At the Boltzmann equation in r²SCAN level, GaGeO₃ [#162] shows a fractional contribution of intermode tunnelling to κph at T = 300 K from the phonon Boltzmann equation in r2SCAN of 1.59 %, a ratio of maximum to minimum directional lattice thermal conductivity at 300 K from the Boltzmann transport equation with the r2SCAN functional of 1.49, a κ_lat along the lowest-conductivity axis (T = 300 K, r²SCAN) of 20.09 W/(m·K), a r2SCAN BTE mode-averaged phonon linewidth normalized by frequency at 300 K of 1.28 % and an average κL at 300 K (BTE, r2SCAN) of 26.67 W/(m·K).
According to Boltzmann equation in r²SCAN+D4, HfS3 [P21/m] has a fractional contribution of intermode tunnelling to κph at T = 300 K from the phonon Boltzmann equation in r2SCAN of 0.73 %, an average κL at 300 K (BTE, r2SCAN) of 12.52 W/(m·K), a mean fractional phonon linewidth ⟨Γ/ω⟩ at T = 300 K from vdW-corrected r²SCAN of 1.3 %, a lowest principal lattice thermal conductivity at 300 K from the phonon Boltzmann equation with r2SCAN force constants of 1.32 W/(m·K) and a κL,max/κL,min (r2SCAN+vdW, 300 K) of 19.0.
At the Boltzmann equation in r²SCAN+rVV10 level, Ga4AsP3 [Amm2] shows a fractional contribution of intermode tunnelling to κph at T = 300 K from the phonon Boltzmann equation in r2SCAN of 0.24 %, a ratio of maximum to minimum directional lattice thermal conductivity at 300 K from the Boltzmann transport equation with the r2SCAN functional of 1.18, a lowest principal lattice thermal conductivity at 300 K from the phonon Boltzmann equation with r2SCAN force constants of 44.06 W/(m·K), a r2SCAN BTE mode-averaged phonon linewidth normalized by frequency at 300 K of 0.52 % and an average lattice thermal conductivity at 300 K (r2SCAN+rVV10) of 47.43 W/(m·K).
According to Boltzmann equation in r²SCAN, strontium hexagallate (SrGa₁₂O₁₉) [#186] has a fractional contribution of intermode tunnelling to κph at T = 300 K from the phonon Boltzmann equation in r2SCAN of 37.70 % and a mean relative phonon linewidth at 300 K (r2SCAN) of 4.9 %.
At the Boltzmann equation in r²SCAN level, γ-Sr₂GeSe₄ shows a fractional contribution of intermode tunnelling to κph at T = 300 K from the phonon Boltzmann equation in r2SCAN of 36.82 %, a ratio of maximum to minimum directional lattice thermal conductivity at 300 K from the Boltzmann transport equation with the r2SCAN functional of 1.15, a lowest principal lattice thermal conductivity at 300 K from the phonon Boltzmann equation with r2SCAN force constants of 0.45 W/(m·K), a r2SCAN BTE mode-averaged phonon linewidth normalized by frequency at 300 K of 5.36 % and a mean phonon thermal conductivity at 300 K calculated with the r2SCAN functional of 0.48 W/(m·K).
According to Boltzmann equation in r²SCAN, Ag₂Ga₂Se₃S [#5] has a fractional contribution of intermode tunnelling to κph at T = 300 K from the phonon Boltzmann equation in r2SCAN of 21.72 %, a ratio of maximum to minimum directional lattice thermal conductivity at 300 K from the Boltzmann transport equation with the r2SCAN functional of 1.35, a lowest principal lattice thermal conductivity at 300 K from the phonon Boltzmann equation with r2SCAN force constants of 0.48 W/(m·K), a r2SCAN BTE mode-averaged phonon linewidth normalized by frequency at 300 K of 5.16 % and an average κL at 300 K (BTE, r2SCAN) of 0.58 W/(m·K).
According to Boltzmann equation in r²SCAN, CdZn₂Te₃ [#9] has a fractional contribution of intermode tunnelling to κph at T = 300 K from the phonon Boltzmann equation in r2SCAN of 1.95 %, a ratio of maximum to minimum directional lattice thermal conductivity at 300 K from the Boltzmann transport equation with the r2SCAN functional of 1.13, a lowest principal lattice thermal conductivity at 300 K from the phonon Boltzmann equation with r2SCAN force constants of 5.60 W/(m·K), a r2SCAN BTE mode-averaged phonon linewidth normalized by frequency at 300 K of 1.18 % and a mean phonon thermal conductivity at 300 K calculated with the r2SCAN functional of 5.95 W/(m·K).
According to Boltzmann equation in r²SCAN, tetragonal magnesium cobalt hydride has a fractional contribution of intermode tunnelling to κph at T = 300 K from the phonon Boltzmann equation in r2SCAN of 4.39 %, a ratio of maximum to minimum directional lattice thermal conductivity at 300 K from the Boltzmann transport equation with the r2SCAN functional of 1.20, a κ_lat along the lowest-conductivity axis (T = 300 K, r²SCAN) of 7.90 W/(m·K), a r2SCAN BTE mode-averaged phonon linewidth normalized by frequency at 300 K of 5.37 % and an average κL at 300 K (BTE, r2SCAN) of 8.89 W/(m·K).
At the Boltzmann equation in r²SCAN level, ZnAlSbTe [#160] shows a fractional contribution of intermode tunnelling to κph at T = 300 K from the phonon Boltzmann equation in r2SCAN of 0.26 %, a ratio of maximum to minimum directional lattice thermal conductivity at 300 K from the Boltzmann transport equation with the r2SCAN functional of 1.12, a lowest principal lattice thermal conductivity at 300 K from the phonon Boltzmann equation with r2SCAN force constants of 14.38 W/(m·K), a r2SCAN BTE mode-averaged phonon linewidth normalized by frequency at 300 K of 0.66 % and a mean phonon thermal conductivity at 300 K calculated with the r2SCAN functional of 15.53 W/(m·K).
According to Boltzmann equation in r²SCAN+rVV10, Na₂Sr₃P₄ [#14] has a fractional contribution of intermode tunnelling to κph at T = 300 K from the phonon Boltzmann equation in r2SCAN of 11.68 %, a ratio of maximum to minimum directional lattice thermal conductivity at 300 K from the Boltzmann transport equation with the r2SCAN functional of 1.18, a lowest principal lattice thermal conductivity at 300 K from the phonon Boltzmann equation with r2SCAN force constants of 2.02 W/(m·K), a r2SCAN BTE mode-averaged phonon linewidth normalized by frequency at 300 K of 1.81 % and an average κL at 300 K (BTE, r2SCAN) of 2.20 W/(m·K).
At the Boltzmann equation in r²SCAN level, CdHfN₂ [#156] shows a fractional contribution of intermode tunnelling to κph at T = 300 K from the phonon Boltzmann equation in r2SCAN of 2.46 %, a ratio of maximum to minimum directional lattice thermal conductivity at 300 K from the Boltzmann transport equation with the r2SCAN functional of 1.47, a lowest principal lattice thermal conductivity at 300 K from the phonon Boltzmann equation with r2SCAN force constants of 5.70 W/(m·K), a r2SCAN BTE mode-averaged phonon linewidth normalized by frequency at 300 K of 3.04 % and a mean phonon thermal conductivity at 300 K calculated with the r2SCAN functional of 7.49 W/(m·K).
At the Boltzmann equation in r²SCAN+rVV10 level, platinum ditelluride (PtTe₂) [#164] shows a fractional contribution of intermode tunnelling to κph at T = 300 K from the phonon Boltzmann equation in r2SCAN of 0.30 % and a r2SCAN BTE mode-averaged phonon linewidth normalized by frequency at 300 K of 0.46 %.